bare Ru(0001) versus AlN(0001), with NH2 on three in four of the top Al atoms and NH3 on the rest, initial uptake of bis(ethylcyclopentadienyl)ruthenium after the inhibitor 3-hexyne (100 Pa; a layer with a one-molecule gap in each cell wherever it stays), precursor at 10 Pa by transition-state theory on r2SCAN+rVV10 (no better than guessing on published processes) (remark: this method missed its lab check on sticking probabilities; first steps on ideal surfaces, not a film's selectivity; this approach missed its lab check on selectivity; uptake on AlN may be too low; uptake on Ru(0001) is rough) => log10 of the uptake rate on Ru(0001) over that on AlN (150 °C) 32.3, log10 of the uptake rate on Ru(0001) over that on AlN (250 °C) 25.9, log10 of the uptake rate on Ru(0001) over that on AlN (350 °C) 21.6